Within r²SCAN, contact part, Fe5Co5Al6Si4 (I-4) (element: Fe) is found to have a Fermi contact field at the iron nucleus of 0.00 T.